low-density non-crystalline InGaZnO4 (mass density 4.75 g/cm³), O atom (bonded to 2 In and 1 Zn; 2.74 Å from the defect) at an O vacancy holding one H (charge +1; as H on metal; the missing O was bonded to 2 In and 1 Zn; nearest metals In at 1.7 Å, In at 2.4 Å, Ga at 3.1 Å, Zn at 3.3 Å and In at 3.6 Å) | DFT (r2SCAN) (remark: such values missed their lab check; a learned potential made the glass) | ¹⁷O QCC (C_Q) 5.13 MHz | electric-field-gradient (EFG) asymmetry η 0.35